Calculated properties

| compound | space group | method | volume [Å³ per atom] |
|---|---|---|---|
| LiBaIr | P-6m2 | r2SCAN meta-GGA | 23.5 |
| LaNiAsO6 | P6322 | r2SCAN meta-GGA | 12.0 |